Calculations on the complex formed by carbon incorporated on the sulfur sublattice and carbon incorporated on the sulfur sublattice in 2H-WS₂ (space group P6₃/mmc, #194) (2H polytype, at the measured lattice, charge 0) with r²SCAN (remark: such values missed their lab check, which had only other elements) yield an initial-state chemical shift of the W 4f binding energy with respect to the defect-free host, averaged over 3 atoms located 1.8 Å from the center of the defect of -0.45 eV and an initial-state chemical shift of the S 2p binding energy with respect to the defect-free host, averaged over 11 atoms located 3.5 Å from the center of the defect of -0.17 eV.